orthorhombic Zr2N2Te [No. 71] by r2SCAN with spin–orbit coupling => hole-band spin splitting 0.00 meV, spin-splitting parameter α of the valence band 0.00 eV Å, spin-orbit-induced spin splitting in the conduction band 0.00 meV, conduction-band spin-splitting coefficient α 0.00 eV Å
cubic K2HfBr6 [No. 225] by r2SCAN with spin–orbit coupling => hole-band spin splitting 0.00 meV, spin-splitting parameter α of the valence band 0.00 eV Å, Δ_SO (conduction band) 0.29 eV, spin-orbit-induced spin splitting in the conduction band 0.00 meV, conduction-band spin-splitting coefficient α 0.00 eV Å
rhombohedral ordered Rb0.25Li0.75NO3 [No. 155] by r2SCAN with spin–orbit coupling => hole-band spin splitting 0.00 meV, spin-orbit-induced spin splitting in the conduction band 0.00 meV
monoclinic P2Se [No. 6] by r2SCAN with spin–orbit coupling => hole-band spin splitting 51 meV, spin-orbit-induced spin splitting in the conduction band 13 meV
monoclinic BaSc2Si3O10 [No. 11] by r2SCAN with spin–orbit coupling => hole-band spin splitting 0.00 meV, spin-splitting parameter α of the valence band 0.00 eV Å, spin-orbit-induced spin splitting in the conduction band 0.00 meV, conduction-band spin-splitting coefficient α 0.00 eV Å
trigonal KYCdBr6 [No. 163] by r2SCAN with spin–orbit coupling => hole-band spin splitting 0.00 meV, spin-splitting parameter α of the valence band 0.00 eV Å, spin-orbit-induced spin splitting in the conduction band 0.00 meV, conduction-band spin-splitting coefficient α 0.00 eV Å
orthorhombic K2PtTe2 [No. 71] by r2SCAN with spin–orbit coupling => hole-band spin splitting 0.00 meV, spin-splitting parameter α of the valence band 0.00 eV Å, spin-orbit-induced spin splitting in the conduction band 0.00 meV, conduction-band spin-splitting coefficient α 0.00 eV Å
orthorhombic Li4ZnN3H3 [No. 44] by r2SCAN with spin–orbit coupling => hole-band spin splitting 0.00 meV, spin-orbit-induced spin splitting in the conduction band 0.00 meV